DFT results

Q: What does r2SCAN give for S substituting for Si at the coincidence interface of tetragonal WSi2(110) with Si-terminated 3C-SiC(111) (most stable site, one solute atom per 0.71 nm², matched at 4:9 surface cells, rotated by 0.2°, SiC strained by -1.7% and -2.5%) (remark: an idealized interface, with no sites tried inside the SiC)?
A: The shortest S-Si distance from the solute is 2.20 Å, the shortest S-W distance from the solute is 2.59 Å, the Bader charge of the S solute is -1.12 e and the Voronoi volume of the S solute is 15.6 Å³.

Q: What does r2SCAN give for S on the Ru site at the coincidence interface between RuAl(110) and Si-terminated 3C-SiC(111) (most stable site, one solute atom per 1.64 nm², matched at 13:20 surface cells, rotated by 16.1°, SiC strained by 0.8% and -1.3%) (remark: an idealized interface, with no sites tried inside the SiC; the host has moments that may be an artifact)?
A: The shortest S-Si distance from the solute is 2.14 Å, the shortest S-Ru distance from the solute is 2.40 Å, the shortest S-Al distance from the solute is 2.40 Å, the Bader charge of the S solute is -1.49 e, the Hirshfeld magnetic moment of the S solute is 0.00 μB and the Voronoi volume of the S solute is 15.9 Å³.

Q: What does r2SCAN give for S substituting for Mo at the (114)[1-10] symmetric tilt grain boundary in C11b MoSi2 (most stable site, one solute atom per 0.81 nm²)?
A: The shortest S-Si distance from the solute is 2.09 Å, the shortest S-Mo distance from the solute is 2.46 Å, the Bader charge of the S solute is -1.28 e and the Voronoi volume of the S solute is 15.8 Å³.

Task: estimate the r2SCAN result for S substitutional for Si at the C11b WSi₂ (211) twin boundary (most stable site, one solute atom per 0.85 nm²).
Answer: shortest S-Si distance from the solute 2.28 Å, shortest S-W distance from the solute 2.50 Å, Bader charge of the S solute -1.10 e and Voronoi volume of the S solute 14.1 Å³

Q: What does r2SCAN give for S substituting for Mo at the coincidence interface of tetragonal MoSi2(110) with bcc Ta(110) (most stable site, one solute atom per 1.06 nm², matched at 3:7 surface cells, rotated by 24.7°, Ta strained by 1.4% and -3.1%) (remark: an idealized interface, with no sites tried inside the Ta)?
A: The shortest S-Si distance from the solute is 2.26 Å, the shortest S-Ta distance from the solute is 2.37 Å, the Bader charge of the S solute is -1.36 e and the Voronoi volume of the S solute is 14.7 Å³.

Q: What does r2SCAN give for S in place of Mo at the MoSi₂(110) (tetragonal) / TaN(0001) (WC-type, Ta-terminated) coincidence interface (most stable site, one solute atom per 0.71 nm², matched at 4:9 surface cells, rotated by 0.1°, TaN strained by 2.8% and 2.5%) (remark: an idealized interface, with no sites tried inside the TaN)?
A: The shortest S-Si distance from the solute is 2.15 Å, the shortest S-Ta distance from the solute is 2.31 Å, the Bader charge of the S solute is -1.36 e and the Voronoi volume of the S solute is 14.9 Å³.

Q: What does r2SCAN give for S on the Ni sublattice at the Σ5 (310)[001] symmetric tilt GB of NiSi₂ with the fluorite structure (most stable site, one solute atom per 0.92 nm²)?
A: The shortest S-Si distance from the solute is 2.17 Å, the Bader charge of the S solute is -1.34 e and the Voronoi volume of the S solute is 17.6 Å³.

Task: estimate the r2SCAN result for S substituting for Al at the coincidence interface of Al3Sc(111) with Si-terminated 3C-SiC(111) (most stable site, one solute atom per 1.16 nm², matched at 4:13 surface cells, rotated by 13.9°, SiC strained by 4.1% and 4.1%) (remark: an idealized interface, with no sites tried inside the SiC).
Answer: shortest S-Si distance from the solute 2.18 Å, shortest S-Al distance from the solute 2.44 Å, shortest S-Sc distance from the solute 2.77 Å, Bader charge of the S solute -1.66 e, Hirshfeld magnetic moment of the S solute 0.00 μB and Voronoi volume of the S solute 18.3 Å³

Task: estimate the r2SCAN result for S substituting for Co at the coincidence interface of Si-terminated CoSi2(111) with N-terminated wurtzite AlN(000-1) (most stable site, one solute atom per 1.10 nm², matched at 9:13 surface cells, rotated by 13.9°, AlN strained by 0.7% and 0.7%) (remark: an idealized interface, with no sites tried inside the AlN).
Answer: shortest S-Si distance from the solute 2.16 Å, shortest S-Co distance from the solute 2.27 Å, shortest S-Al distance from the solute 2.88 Å, shortest S-N distance from the solute 2.94 Å, Bader charge of the S solute -1.29 e and Voronoi volume of the S solute 15.5 Å³

Task: estimate the r2SCAN result for S on the Ni site at the coincidence interface between NiAl(110) and Si-terminated 3C-SiC(111) (most stable site, one solute atom per 1.16 nm², matched at 10:14 surface cells, rotated by 10.9°, SiC strained by 1.4% and -0.6%) (remark: an idealized interface, with no sites tried inside the SiC).
Answer: shortest S-Si distance from the solute 2.15 Å, shortest S-Al distance from the solute 2.24 Å, shortest S-Ni distance from the solute 2.26 Å, shortest S-C distance from the solute 2.95 Å, Bader charge of the S solute -1.65 e and Hirshfeld magnetic moment of the S solute 0.00 μB